Calculated properties

Compound, Symmetry, System, observed, Method, Remark, Result
orthorhombic ZrNi2Pt, Cmcm, -, -, r²SCAN, -, formation energy from the elements -0.71 eV/atom
tetragonal LiDyPb2, P4/mmm, -, -, GGA-PBEsol, -, atomic volume 24.5 Å³/atom
tetragonal scheelite bismuth vanadate, I41/a, -, "BiVO4 (pucherite, Pbcn): density = 6.63 g/cm³ (calculated from unit cell, X-ray)", r²SCAN+D4, -, calculated density 7.12 g/cm^3; energy relative to competing phases -72 meV/atom
monoclinic Cr2GeSe4, C2/m, -, -, r²SCAN+rVV10, -, maximum local magnetic moment 2.95 μ_B; μ_0M_s 0.47 T; energy change from FM to the most stable non-FM ordering 6 meV per magnetic atom
tetragonal Ir5Zn2B2As, P4/mbm, -, -, r²SCAN, -, atomic volume 12.8 Å³/atom
Ba2Mg2SiAs4, Ibam, -, -, r²SCAN, -, formation energy from the elements -0.95 eV/atom
triclinic Na2Sr2Ti4VSi2O16(PO4), P1, -, -, GW (G0W0@r²SCAN), -, calculated E_gap 5.05 eV
orthorhombic CsSb2ClF6, Imm2, -, -, HSE06, -, calculated E_g^dir 5.04 eV
monoclinic TiMoBeGe, P21/m, -, -, r²SCAN, -, atomic volume 13.6 Å³/atom
orthorhombic Re3Ru, Imm2, -, -, r²SCAN, -, calculated density 19.07 g/cm^3; energy relative to competing phases -23 meV/atom; DOS at the Fermi level 0.66 per eV per atom
cubic PtGaSi, F-43m, "wavelength: 633, thickness: 10", -, GGA-PBEsol, -, ⟨σ_abs⟩/V over the 700–1350 nm band for a small sphere in H₂O 5.6 μm² per μm³; avg. imaginary dielectric constant from band-to-band transitions (800–2500 nm) 17.0
tetragonal Li3PdH3, P4/mmm, -, -, GGA-PBEsol, -, smallest unscreened plasma frequency for any polarisation direction 0.48 eV; largest principal value of the plasma frequency tensor 3.10 eV; r.m.s. velocity on the Fermi surface 6.30 10⁵ m/s; product of bulk resistivity and electron mean free path 50.0 10⁻¹⁶ Ω m²; ρλ along the best axis 33.9 10⁻¹⁶ Ω m²; ρλ along the worst axis 978.1 10⁻¹⁶ Ω m²
tetragonal ZrTi3Sb2, P4/mmm, -, -, r²SCAN, -, magnetic moment 0.00 Bohr magnetons per atom
tetragonal K2CdCl2F2, I4/mmm, -, -, r²SCAN, -, calculated E_gap 4.53 eV
monoclinic Li2LaSbS4, C2, -, -, r²SCAN, -, atomic volume 22.5 Å³/atom
monoclinic LuAlF6, P21/m, -, -, r²SCAN, without LO-TO splitting, highest optical phonon frequency at Γ 657 cm-1
CaRhH3, Pm-3m, -, -, r²SCAN, -, "minimum over directions of the r2SCAN phonon-limited resistivity ρ at 300 K 1.93 uOhm cm; resistivity ratio of the least conductive to the most conductive direction at the r2SCAN level 1; ρ_ph(77 K) from Ziman's formula with r2SCAN 0.14 uOhm cm; temperature coefficient of the phonon-limited resistivity at 300 K 0.72 % per K; τ_Drude (300 K, r2SCAN) 66.2 fs; intraband plasma energy at the r2SCAN level 6.19 eV"
tetragonal Re4OsAl4, I4/mmm, -, -, r²SCAN, -, formation energy from the elements -0.35 eV/atom
tetragonal SrCuSi3, I4mm, -, -, isotropic Eliashberg theory in PBEsol, -, T_c (isotropic Migdal–Eliashberg) 0.0 K
hexagonal KSiP, P63mc, -, -, r²SCAN, -, formation energy from the elements -0.33 eV/atom
hexagonal NaLaCu2Sb2, P-6m2, -, -, r²SCAN, -, magnetic moment 0.00 Bohr magnetons per atom
cubic LaReN3, Pm-3m, -, -, r²SCAN+rVV10, -, atomic volume 12.2 Å³/atom
rhombohedral Na2AgSn, R3m, -, -, r²SCAN, -, formation energy from the elements -0.16 eV/atom
trigonal Zr2TaCN2, P-3m1, -, -, GGA-PBEsol, -, constant-volume pressure rise per kelvin at 300 K from DFT-PBEsol 6.26 MPa/K; PBEsol magnitude of the mean linear thermal expansivity at T = 300 K 7.6 ppm/K